Computed values

When the initial uptake of RuO4 after the inhibitor trichloro(propyl)silane (100 Pa; a full layer wherever it stays) on bare TiN(100) against amorphous SiO₂ terminated by 4.1 OH per nm² (precursor at 10 Pa) is calculated with transition-state theory on optB88-vdW//r2SCAN+rVV10 (no better than guessing on published processes) (remark: r2SCAN+rVV10 missed its lab check on sticking probabilities; first steps on ideal surfaces, not a film's selectivity; one patch of a glass that a learned potential made; the limits are for a further step that takes 1 s or no time; the slab has a lower form; this approach missed its lab check on selectivity; uptake on TiN(100) may be too high), the lower limit of log10 of the uptake rate on TiN(100) over that on SiO2 (150 °C) is 10.1, the lower limit of log10 of the uptake rate on TiN(100) over that on SiO2 (250 °C) is 9.0, the lower limit of log10 of the uptake rate on TiN(100) over that on SiO2 (350 °C) is 8.2, the upper limit of log10 of the uptake rate on TiN(100) over that on SiO2 (150 °C) is 22.2, the upper limit of log10 of the uptake rate on TiN(100) over that on SiO2 (250 °C) is 21.1 and the upper limit of log10 of the uptake rate on TiN(100) over that on SiO2 (350 °C) is 20.3. When the reaction O-H* + BCl3 → O-BCl2* + HCl on amorphous HfO₂ with 6.7 OH/nm² (1.19 nm² cell, gas at 10 Pa) is calculated with transition-state theory on r2SCAN+rVV10 (remark: this method missed its lab check on sticking probabilities; includes a surface proton's move; one patch of a glass that a learned potential made; the adsorbed product is no minimum; the products lie above the transition state; the saddle covers only an earlier part of the step; with estimated vibrations), the log10 of the net rate per site in s⁻¹, ignoring competing reactions (150 °C) is 3.0, the log10 of the net rate per site in s⁻¹, ignoring competing reactions (250 °C) is 4.3, the log10 of the net rate per site in s⁻¹, ignoring competing reactions (350 °C) is 4.3 and the log10 of the net rate per site in s⁻¹, ignoring competing reactions (450 °C) is 4.3.